Compound, Space group, System, Theory, Total energy with respect to the R-3m configuration with 29% unlike-atom pairs [meV/atom]
Pb5SSe2Te2, "R-3m, no. 166", ordered R-3m structure with 14% unlike-atom pairs, MACE-MPA-0 (machine-learned potential), -0.115